Simulation summary

## YOBr (P4/nmm)
vdW-DF3-opt2 results
energy of formation: -3.10 eV/atom

## PdHfS₄ (P3̄m1)
r2SCAN+rVV10 results
calculated least direct gap: 1.11 eV

## SnTaS2 (P63/mmc)
r2SCAN results
net moment: 0.00 μB/atom

## Li4AgB2 (P-3m1)
r2SCAN+rVV10 results
net moment: 0.00 μB/atom

## BaPbHf2O6 (Fm-3m)
DD-r2SCANH with spin-orbit coupling results
calculated band gap: 4.53 eV

## Li₃AgNb₄O₁₂ (R3)
r2SCAN+rVV10 results
energy of formation: -2.63 eV/atom

## Ba₃Zn₂As₂O₂ (C2/m)
r2SCAN results
energy of formation: -1.67 eV/atom

## Cs₂NaAsO₄ (P2₁/m), temperature: 300
Boltzmann equation in PET-MAD, on a structure that the potential relaxed and DFT didn't results
mean lattice thermal conductivity at 300 K by the Boltzmann equation in a learned potential: 0.81 W/(m K)
lattice thermal conductivity in its best direction at 300 K by the Boltzmann equation in a learned potential: 0.90 W/(m K)
lattice thermal conductivity in its worst direction at 300 K by the Boltzmann equation in a learned potential: 0.71 W/(m K)
ratio of the best direction's lattice thermal conductivity to the worst's at 300 K by the Boltzmann equation in a learned potential: 1.25
mean lattice thermal conductivity with one isotope of each element at 300 K by the Boltzmann equation in a learned potential: 0.82 W/(m K)
mean width of the phonons, as a share of their frequency, at 300 K by the Boltzmann equation in a learned potential: 6.5 %